Q: What does DFT (r2SCAN) give for IrLa4 [No. 141]?
A: The D(EF) with spin-orbit interaction is 0.94 per eV per atom and the binding energy per atom relative to free atoms (SOC included) is 4.79 eV atom⁻¹.

Task: estimate the r²SCAN+rVV10 shifted to the HSE06 gap result for C7H6CuIN4 [No. 2].
Answer: n (λ = 589 nm, E at 34° to b) 1.83, refractive index for 589 nm light polarised at an angle of 21° to the a-axis 2.09 and index of refraction at 589 nm for light polarized 49° from the c-axis 2.28